{"compound": "pristine Ru(0001)", "system": "reaction Si(OH)(OtBu)3 → C12H27O4Si* + H* (by O-H scission; Si(OH)(OtBu)3 = tris(tert-butoxy)(hydroxy)silane) at a full inhibitor layer of (dimethylamino)trimethylsilane (bound by SiMe3(NMe2) → SiC5H14N* + ½ H2; 1.9 per nm²), less one molecule per cell,, at a gas pressure of 10 Pa, in a 1.57 nm² simulation cell", "method": "transition-state theory on rev-vdW-DF2//r²SCAN+rVV10", "remark": "not checked against measurements; an unconfirmed saddle; with estimated vibrations", "common logarithm of the forward reaction rate coefficient (per second, from the adsorbed state) at 250 °C": 12.7, "log10(k_−1/s⁻¹) for the reverse step at 250 °C": 10.4, "log10 of the fraction of impinging molecules that react at 250 °C": -0.1}
{"compound": "amorphous SiO2 with 4.1 OH per nm²", "system": "reaction O-[C3H9Si]* + Si(OH)(OtBu)3 → O-Si(OtBu)3* + [C3H9Si]OH (Si(OH)(OtBu)3 = tris(tert-butoxy)(hydroxy)silane) at a full inhibitor layer of (dimethylamino)trimethylsilane (bound by SiMe3(NMe2) + H* → SiC3H9* + C2H7N; 2.8 per nm²), 1.45 nm² cell, gas at 10 Pa", "method": "transition-state theory on ωB97M-V//r²SCAN+rVV10", "remark": "not checked against measurements; from a constrained structure, not a true saddle; one patch of a glass that a learned potential made; the slab has a lower form; with estimated vibrations", "common logarithm of the forward reaction rate coefficient (per second, from the adsorbed state) at 250 °C": -19.3}
{"compound": "amorphous HfO2 surface with an OH density of 6.7 nm⁻²", "system": "reaction O-H* + HfCp(NMe2)3 → O-Hf(C5H5)(NMe2)2* + HNMe2 (HfCp(NMe2)3 = (cyclopentadienyl)tris(dimethylamido)hafnium) at a full inhibitor layer of octylphosphonic acid (bound by OctPO3H2 + OH* → PC8H17O3* + H* + H2O; 5.0 per nm²), less one molecule per cell,, at a gas pressure of 10 Pa, in a 1.19 nm² simulation cell", "method": "transition-state theory on HSE06-D3(BJ)//r²SCAN+rVV10", "remark": "not checked against measurements; from a constrained structure, not a true saddle; one patch of a glass that a learned potential made; the reference layer relaxed to a lower form; with estimated vibrations", "common logarithm of the forward reaction rate coefficient (per second, from the adsorbed state) at 250 °C": -65.8}
{"compound": "a-Si3N4 slab terminated by NH2 (4.3 nm⁻²) and NH (4.3 nm⁻²)", "system": "reaction NH2* + APTES → C9H22NO3Si* + NH3 (APTES = (3-aminopropyl)triethoxysilane), at a gas pressure of 10 Pa, in a 1.16 nm² simulation cell", "method": "transition-state theory on HSE06-D3(BJ)//r²SCAN+rVV10", "remark": "r2SCAN+rVV10 missed its lab check on sticking probabilities; a higher saddle may lie on the way; crowded by its periodic images; its edge-sharing tetrahedra may be unusually reactive; one patch of a glass that a learned potential made; the slab has a lower form", "common logarithm of the forward reaction rate coefficient (per second, from the adsorbed state) at 250 °C": -3.3}
{"compound": "TiN (100), bare", "system": "reaction [C4H11Si]* + Ru(tmm)(CO)3 → [C4H11Si]Ru(tmm)(CO)2* + CO (Ru(tmm)(CO)3 = tricarbonyl(trimethylenemethane)ruthenium) at a full inhibitor layer of butylsilane (bound by SiH3(nBu) → SiC4H11* + ½ H2; 5.6 per nm²), at a gas pressure of 10 Pa, in a 1.78 nm² simulation cell", "method": "transition-state theory on rev-vdW-DF2//r²SCAN+rVV10", "remark": "not checked against measurements; from a constrained structure, not a true saddle; its electronic state is in doubt; other bonds change too; with estimated vibrations", "common logarithm of the forward reaction rate coefficient (per second, from the adsorbed state) at 250 °C": -55.0}
{"compound": "amorphous Ta2O5 with 4.7 OH/nm² after O-H* + Ru(cymene)(chd) → O-Ru(cymene)(chd·H)*", "system": "reaction Ru(cymene)(chd·H)* + H2 → Ru(chd·H)(H2)* + cymene (with the co-reactant's H-H bond parted), at a gas pressure of 10 Pa, in a 1.27 nm² simulation cell", "method": "transition-state theory on optB88-vdW//r²SCAN+rVV10", "remark": "not checked against measurements; a lower path may exist; an approximate top, which may be no true saddle; an unconfirmed saddle; one patch of a glass that a learned potential made; the slab has a lower form; with estimated vibrations", "common logarithm of the forward reaction rate coefficient (per second, from the adsorbed state) at 250 °C": 1.3}
{"compound": "bare Cu(111)", "system": "reaction [C7H7N]H* + Ru(EtCp)2 → [C7H7N]Ru(EtCp)* + EtCpH (Ru(EtCp)2 = bis(ethylcyclopentadienyl)ruthenium) at a full inhibitor layer of p-toluidine (bound by toluidine → C7H8N* + ½ H2; 4.0 per nm²), less one molecule per cell,, 1.48 nm² cell, gas at 10 Pa", "method": "transition-state theory on rev-vdW-DF2//r²SCAN+rVV10", "remark": "not checked against measurements; a lower path may exist; a spectator ligand has slipped on or left its metal; with estimated vibrations", "common logarithm of the forward reaction rate coefficient (per second, from the adsorbed state) at 250 °C": -7.9}
{"compound": "native oxide of Co metal (wurtzite CoO(0001) model, 5.7 bridging OH groups per nm²)", "system": "reaction O-H* + Ru(cymene)(chd) → O-Ru(cymene)(chd·H)* (Ru(cymene)(chd) = (1,3-cyclohexadiene)(p-cymene)ruthenium), at a gas pressure of 10 Pa, in a 1.40 nm² simulation cell", "method": "transition-state theory on rev-vdW-DF2//r²SCAN+rVV10", "remark": "this method missed its lab check on sticking probabilities; a lower path may exist; this method nearly closes the oxide's gap", "common logarithm of the forward reaction rate coefficient (per second, from the adsorbed state) at 250 °C": 3.0}
{"compound": "bare Mo(110)", "system": "reaction Si(NCO)4 → Si(NCO)3* + NCO* at a full inhibitor layer of butanethiol (bound by BuSH → C4H9S* + ½ H2; 5.9 per nm²), 1.54 nm² cell, gas at 10 Pa", "method": "transition-state theory on optB88-vdW//r²SCAN+rVV10", "remark": "not checked against measurements; from a constrained structure, not a true saddle; its electronic state is in doubt; the inhibitors move aside, over an unknown barrier; the top may be a constrained point on the way into the layer; with estimated vibrations", "common logarithm of the forward reaction rate coefficient (per second, from the adsorbed state) at 250 °C": -22.4}
{"compound": "amorphous Al2O3 with 7.2 OH per nm²", "system": "reaction MoF6 → MoF5* + F* at a full inhibitor layer of ethanol (bound by EtOH + OH* → C2H5O* + H2O; 5.4 per nm²), 1.11 nm² cell, gas at 10 Pa", "method": "transition-state theory on rev-vdW-DF2//r²SCAN+rVV10", "remark": "not checked against measurements; one patch of a glass that a learned potential made; the slab has a lower form; with estimated vibrations", "common logarithm of the forward reaction rate coefficient (per second, from the adsorbed state) at 400 °C": 6.4}
{"compound": "pristine W(110)", "system": "reaction [C4H9S]* + MoOF4 → F* + [C4H9S]MoOF3* at a full inhibitor layer of butanethiol (bound by BuSH → C4H9S* + ½ H2; 6.1 per nm²), at a gas pressure of 10 Pa, in a 1.48 nm² simulation cell", "method": "transition-state theory on optB88-vdW//r²SCAN+rVV10", "remark": "not checked against measurements; from a constrained structure, not a true saddle; the adsorbed precursor is ionized, so this holds only at about one per cell; the top may be a constrained point on the way into the layer; with estimated vibrations", "common logarithm of the forward reaction rate coefficient (per second, from the adsorbed state) at 400 °C": -5.2}
{"compound": "hydroxylated m-ZrO2(-111) surface (4.5 bridging OH/nm²)", "system": "reaction O-H* + MoO2(acac)2 → O-MoO(OH)(acac)2* (MoO2(acac)2 = bis(acetylacetonato)dioxomolybdenum), at a gas pressure of 10 Pa, in a 1.33 nm² simulation cell", "method": "transition-state theory on rev-vdW-DF2//r²SCAN+rVV10", "remark": "this method missed its lab check on sticking probabilities; crowded by its periodic images; includes a rearrangement of the surface; with estimated vibrations", "common logarithm of the forward reaction rate coefficient (per second, from the adsorbed state) at 250 °C": 0.9}
{"compound": "disordered RuO2/Ru(0001) with 3.8 OH nm⁻², a stand-in for ruthenium's native oxide", "system": "reaction hexyne → C6H10* (in which its C bonds to the surface's O; hexyne = 3-hexyne), at a gas pressure of 10 Pa, in a 1.57 nm² simulation cell", "method": "transition-state theory on optB88-vdW//r²SCAN+rVV10", "remark": "r2SCAN+rVV10 missed its lab check on sticking probabilities; its electronic state is in doubt; one patch of a glass that a learned potential made; with estimated vibrations", "common logarithm of the forward reaction rate coefficient (per second, from the adsorbed state) at 250 °C": 5.5}
{"compound": "bare Co(0001)", "system": "reaction [C4H7O]* + Hf(NMe2)4 → NMe2* + [C4H7O]Hf(NMe2)3* (Hf(NMe2)4 = tetrakis(dimethylamido)hafnium) at a full inhibitor layer of butanal (bound by butanal → C4H7O* + ½ H2; 6.1 per nm²), 1.47 nm² cell, gas at 10 Pa", "method": "transition-state theory on rev-vdW-DF2//r²SCAN+rVV10", "remark": "not checked against measurements; from a constrained structure, not a true saddle; with estimated vibrations", "common logarithm of the forward reaction rate coefficient (per second, from the adsorbed state) at 250 °C": -59.7}
{"compound": "bare C54-TiSi2(001) slab", "system": "reaction [C2H3O2]* + Hf(NMe2)4 → NMe2* + [C2H3O2]Hf(NMe2)3* (Hf(NMe2)4 = tetrakis(dimethylamido)hafnium) at a full inhibitor layer of acetic acid (bound by AcOH → C2H3O2* + H*; 3.2 per nm²), less one molecule per cell,, at a gas pressure of 10 Pa, in a 1.57 nm² simulation cell", "method": "transition-state theory on r²SCAN+rVV10", "remark": "not checked against measurements; an unconfirmed saddle; the slab has a lower form; with estimated vibrations", "common logarithm of the forward reaction rate coefficient (per second, from the adsorbed state) at 250 °C": -6.0}
{"compound": "2×1 reconstruction of the Si0.5Ge0.5 (100) surface terminated with one hydrogen per dimerized atom", "system": "reaction Si-H* + Ru(EtCp)2 → Si-Ru(EtCp)* + EtCpH (Ru(EtCp)2 = bis(ethylcyclopentadienyl)ruthenium), at a gas pressure of 10 Pa, in a 1.22 nm² simulation cell", "method": "transition-state theory on optB88-vdW//r²SCAN+rVV10", "remark": "r2SCAN+rVV10 missed its lab check on sticking probabilities; a lower path may exist; one random arrangement of the alloy; with estimated vibrations", "common logarithm of the forward reaction rate coefficient (per second, from the adsorbed state) at 250 °C": -2.4}